Calculated properties

According to PBE, MnTiO₃-I (+3.38% shear strain between [1-100] and [11-20]) (remark: doubtful) has a hole effective mass (harmonic mean over directions) of 4.870 m_0.

At the rev-vdW-DF2 level, h-BN (+5.4% shear strain between [1-100] and [11-20]) (remark: doubtful) shows a hole effective mass (harmonic mean over directions) of 1.097 m_0.

According to LAK, lanarkite-type Pb₂MoO₅ (+1% uniaxial strain along [010]) has a hole effective mass (harmonic mean over directions) of 2.119 m_0.

According to LDA, LiInPI in R3m (remark: doubtful) has a hole effective mass (harmonic mean over directions) of 0.373 m_0.

At the mBJ level, the yttrium scandium indium nitride Y₂Sc₄InN₇ in Cm (-2.25% uniaxial strain along [100]) shows a hole effective mass (harmonic mean over directions) of 0.655 m_0.

According to PBEsol, the gallium aluminum nitride GaAlN₂ in C2 has a hole effective mass (harmonic mean over directions) of 0.473 m_0.

According to SCAN, Pb5STe4 in R3m has a hole effective mass (harmonic mean over directions) of 0.745 m_0.

According to r²SCAN, ottemannite Sn₂S₃ (+2% biaxial strain in the (010) plane) has a hole effective mass (harmonic mean over directions) of 0.785 m_0.

According to WC, AlBN₂ in R3m (+1% biaxial strain in the (0001) plane) has a hole effective mass (harmonic mean over directions) of 0.654 m_0.

According to PBE, an isolated sheet of tin selenide SnSe₂ (+1.5% biaxial strain in its plane) has a hole effective mass (harmonic mean over directions) of 0.378 m_0, an energy difference ΔE with respect to the unstrained lattice of 4.393 meV per atom and a mean in-plane 2D stress (positive = tensile) of 1.033 N/m.

At the GFN1-xTB (tight binding) level, an isolated sheet of Mo₂S₃Se (-0.75% uniaxial strain along a shortest lattice vector) shows a hole effective mass (harmonic mean over directions) of 1.345 m_0, an energy difference ΔE with respect to the unstrained lattice of 0.433 meV per atom and a σ_2D (uniaxial, tensile positive) of -0.599 N/m.

At the r²SCAN level, ZrTi₃N₄Cl₄ in Cmm2 shows a hole effective mass (harmonic mean over directions) of 0.428 m_0.

According to PBEsol, calcite-type SrCO3 in R-3c has a hole effective mass (harmonic mean over directions) of 2.460 m_0.

At the LDA level, ZrSiO4 in F-43m (remark: doubtful) shows a hole effective mass (harmonic mean over directions) of 1.998 m_0.

At the optB88-vdW level, double perovskite Cs₂NaInCl₆ (+0.8% biaxial strain in the (001) plane) (remark: doubtful) shows a hole effective mass (harmonic mean over directions) of 1.662 m_0.

According to PBE, the indium gallium aluminum nitride InGaAl₃N₅ in R3m (+2% biaxial strain in the (0001) plane) has a hole effective mass (harmonic mean over directions) of 0.675 m_0, an energy difference ΔE with respect to the unstrained lattice of 10.83 meV per atom and a mean in-plane normal stress in the tension-positive convention of 7.193 GPa.

According to optB86b-vdW+U, the cadmium manganese selenide CdMn₃Se₄ in P3m1 has a hole effective mass (harmonic mean over directions) of 0.246 m_0 and a largest local spin magnetic moment μ_spin of 4.600 μB.

According to RPBE, the gallium tantalum carbide GaTaC₂ in P6₃mc has a hole effective mass (harmonic mean over directions) of 0.727 m_0.

According to PBE, the hafnium tin chloride HfSnCl₈ in P2 (-1.5% uniaxial strain along [100]) (remark: doubtful) has a hole effective mass (harmonic mean over directions) of 2.470 m_0.

At the revPBE level, the hafnium tungsten oxide HfWO₅ in I4mm (remark: doubtful) shows a hole effective mass (harmonic mean over directions) of 1.628 m_0.

At the GLLB-SC level, the aluminum scandium tantalum oxide AlScTa₂O₈ in P2 shows a hole effective mass (harmonic mean over directions) of 2.802 m_0.

According to mBJ, Sn₃GeO₄ in C2/m has a hole effective mass (harmonic mean over directions) of 1.771 m_0.

At the PBEsol level, Pb2SbNbO6 in Amm2 (+1.2% biaxial strain in the (001) plane) shows a hole effective mass (harmonic mean over directions) of 0.447 m_0, an energy difference ΔE with respect to the unstrained lattice of 1.424 meV per atom and a mean in-plane normal stress in the tension-positive convention of 1.325 GPa.

According to r²SCAN, KCaZrNbO6 in F-43m (remark: doubtful) has a hole effective mass (harmonic mean over directions) of 1.408 m_0.